Formula, Space group, Case, Method, Electronic density of states near the Fermi level (within about 0.2 eV) [states/eV per atom], Average Fermi velocity [10⁵ m/s], Spin polarization near the Fermi level [%], Maximum site-projected spin moment [μB], ΔE vs. the undeformed cell [meV per atom], Mean biaxial stress (tension positive) [GPa]
TiVP₂, "Imm2, No. 44", "biaxial ε∥ = +0.8%, (010) plane", r2SCAN meta-GGA, 0.539, 2.150, -36.47, 0.618, 1.336, 2.008